## Hf2V3N5 [P-6m2], on the lattice of Nb2V3N5
PBEsol results
DOS near EF (about ±0.2 eV): 0.374 states/eV per atom

## hexagonal Mo2Si [No. 189], fixed Fe2Si cell
LDA results
DOS near EF (about ±0.2 eV): 0.507 states/eV per atom

## orthorhombic ZnGeN2 [Pna21]
RS-DDH results
calculated energy gap: 3.30 eV
measured: band gap = 3.4 eV (vapor-liquid-solid grown, photoluminescence)

## triclinic ScPS2Se2 [No. 1]
r2SCAN results
ΔHf: -0.91 eV atom⁻¹

## cubic RbFeCl3 [No. 221]
r2SCAN results
remark: doubtful: the cells may be in different spin or electronic states, so their differences needn't come from the stated change
average volume per atom: 24.0 A^3/atom

## tetragonal RuCu3Ga5 [No. 119], fixed RuCu3Al5 cell
r2SCAN results
DOS near EF (about ±0.2 eV): 0.434 states/eV per atom

## BaPbCl4 [P4/mmm]
PBEsol results
stiffness matrix element C13: 25.29 GPa
stiffness matrix element C33: 66.21 GPa
stiffness matrix element C44: 8.05 GPa
Poisson's ratio (Hill): 0.356
aggregate compressional wave velocity VP: 3.470 km/s
vt (polycrystal): 1.642 km/s

## rhombohedral MgTi3Cu4 [No. 166]
PBEsol results
stiffness matrix element C13: 76.10 GPa
stiffness matrix element C33: 226.4 GPa
stiffness matrix element C44: 38.92 GPa
largest on-site spin moment: 0.599 μ_B
Poisson's ratio (Hill): 0.345
aggregate compressional wave velocity VP: 5.462 km/s

## Lu6O3N2 [C2/m], +0.75% biaxial strain in the (100) plane
HSE06 results
DOS near EF (about ±0.4 eV): 0.289 states/eV per atom

## monoclinic CuMn2Se4 [No. 12]
HSE06 results
calculated energy gap: 0.00 eV

## cubic Co3Ge [No. 225]
GAM results
net magnetic moment μ: 1.15 μ_B/atom

## cubic K2CaPbBr6 [No. 225]
LDA results
directional harmonic mean hole mass ⟨1/mh*⟩⁻¹: 1.132 m0

## monoclinic CuGaO2 [No. 5], I-4-ordered
PBEsol results
mass density: 5.911 g/cm³
average nearest-neighbor distance ⟨dNN⟩: 1.896 angstrom
measured: CuGaO2 (R-3m): density = 6.034 g/cm³ (X-ray)

## Fe6Mn3PdNi2 [P4/mmm], on the lattice of Fe6Pt3PdNi2
PBEsol results
DOS near EF (about ±0.4 eV): 1.093 states/eV per atom
spin polarisation in the vicinity of the Fermi level: -18.63 %
largest on-site spin moment: 3.098 μ_B

## hexagonal MnCN2 [No. 194]
PBEsol results
remark: not the ground state; without LO-TO splitting
highest-frequency Γ mode without LO–TO splitting: 2125 cm⁻¹

## Cu3CS4 [I-42m], -1% uniaxial strain along [001]
PET-MAD-S 1.6 (machine-learned potential) results
total energy per atom referenced to zero strain: 0.371 meV atom⁻¹
uniaxial tensile stress (negative in compression): -0.771 GPa

## NiAs-type BeTe [P63/mmc], at 10 GPa
HSE03 results
DOS near EF (about ±0.2 eV): 0.115 states/eV per atom

## orthorhombic C2F3N [No. 36], at a pressure of 3 GPa
HISS results
CBM effective mass: 1.80 m0

## monoclinic Na4HClBr2 [No. 10]
WC results
calculated lowest direct bandgap: 3.844 eV

## monoclinic Fe2Pd8Pt [No. 12]
EAM (force field) results
average volume per atom: 14.2 A^3/atom

## monoclinic MgCd2Zn2O5 [No. 9]
PBEsol results
total-energy difference E − E(ordered Imm2): 4.050 meV atom⁻¹

## triclinic InGa4AsPSb3 [No. 1]
HSE06 results
calculated lowest direct bandgap: 0.654 eV

## orthorhombic AlGaNAs [No. 25], Pmm2-type order, 44% pairs of dissimilar atoms
r2SCAN results
ΔHf: -0.49 eV atom⁻¹

## VPtPdCu [F-43m]
MACE-MPA-0 (machine-learned potential) results
remark: without LO-TO splitting
highest-frequency Γ mode without LO–TO splitting: 171 cm⁻¹